{"compound": "AcOBr", "space_group": "P4/nmm", "method": "PBEsol", "mean high-frequency relative permittivity": 4.564, "orientationally averaged refractive index in the long-wavelength limit": 2.136, "birefringence n_∥ − n_⊥ relative to the optic axis": -0.029}